Computed values

* orthorhombic intermetallic Sr2CaSn5 (Cmcm), (1 1 1) surface, Ca termination above Sr: DFT (r2SCAN) surface relaxation Δz of the outer Ca atoms (relative to the slab center, outward positive) -0.57 angstrom